Relaxed structures from a DFT study of the reaction NbI5* → NbI4* + I* on Si-terminated NbSi2(10-12) precovered with 9.8 H per nm²

They can include metastable forms and reference structures, such as a clean host or a free molecule. Learned potentials proposed many of the starting structures, and made any amorphous part.

A slab (H15Nb27Si60), relaxed in rev-vdW-DF2 with the first 45 atoms held:
102
Lattice="14.3393 0 0 -4.658 10.7008 0 0 0 25" pbc="T T F"
Si 10.837 1.617 6
Si 6.56 2.243 6.037
Si -0.275 5.184 6
Si 9.787 5.81 6.037
Si 2.952 8.751 6
Si -1.325 9.377 6.037
Si 13.782 0.504 6.487
Si 2.67 4.071 6.487
Si 5.897 7.638 6.487
Nb 8.364 0.541 6.881
Si 4.105 1.081 6.863
Nb 11.592 4.108 6.881
Si 7.332 4.648 6.863
Nb 0.479 7.674 6.881
Si 10.559 8.215 6.863
Nb 0.284 2.986 7.313
Nb 3.511 6.553 7.313
Nb 6.738 10.12 7.313
Nb 1.702 0.082 7.744
Nb 4.929 3.648 7.744
Nb 8.156 7.215 7.744
Si 9.119 3.031 7.763
Si -1.993 6.598 7.763
Si 1.234 10.165 7.763
Si 12.238 1.901 8.138
Si 1.126 5.468 8.138
Si 4.353 9.035 8.138
Si 6.803 2.023 8.588
Si 2.526 2.649 8.626
Si 10.03 5.59 8.588
Si 5.753 6.216 8.626
Si -1.082 9.157 8.588
Si 8.981 9.783 8.626
Si 9.748 0.911 9.076
Si -1.364 4.478 9.076
Si 1.863 8.045 9.076
Nb 4.331 0.947 9.47
Si 0.071 1.487 9.451
Nb 7.558 4.514 9.47
Si 3.298 5.054 9.451
Nb 10.785 8.081 9.47
Si 6.525 8.621 9.451
Nb 10.589 3.393 9.901
Nb -0.523 6.96 9.901
Nb 2.704 10.526 9.901
Nb 12.024 0.504 10.333
Si 5.068 3.441 10.343
Nb 0.89 4.05 10.29
Si 8.289 6.993 10.32
Si -2.789 10.583 10.312
Nb 4.116 7.649 10.394
Si 8.213 2.257 10.717
Si 11.445 5.847 10.708
Si 0.274 9.428 10.688
Si 4.995 10.221 11.116
Si 2.774 2.445 11.195
Si 12.835 3.053 11.153
Si 5.985 6.037 11.152
Si 1.733 6.639 11.23
Si 9.228 9.562 11.192
Si 8.988 4.855 11.631
Si 5.73 1.326 11.744
Si -2.225 8.454 11.728
Nb 0.311 1.384 12.003
Si 2.406 9.049 12.023
Si 10.429 1.887 12.122
Nb 3.474 4.894 12.09
Si -0.697 5.436 12.083
Nb 6.829 8.51 12.103
Nb 3.333 0.207 12.407
Nb 6.536 3.822 12.473
Nb 9.777 7.305 12.504
Si 12.305 0.506 12.945
Nb 8.045 0.755 12.857
Si 1.037 3.82 12.855
Nb 11.224 4.414 12.874
Nb 0.049 7.982 12.855
H 5.161 4.983 13.147
Si 4.429 8.69 13.194
H 1.739 0.969 13.333
Si 4.154 2.549 13.261
Si 7.44 6.103 13.281
H 8.424 8.499 13.254
Si -3.702 9.84 13.255
Si 8.849 3.167 13.537
Si 1.026 10.39 13.63
H 3.231 6.014 13.725
Si -2.177 6.819 13.678
H 6.536 7.385 13.726
Si -1.217 2.821 13.799
Si 1.607 5.971 13.847
H 8.825 6.456 14.056
Si 5.668 10.559 14.087
H 1.304 7.581 14.243
H 10.746 7.575 14.168
H 9.948 3.981 14.411
H 11.971 5.335 14.418
H 3.994 7.975 14.451
H -3.899 9.876 14.742
H -0.858 2.528 15.24
H 1.525 5.565 15.29
H 6.015 10.267 15.527
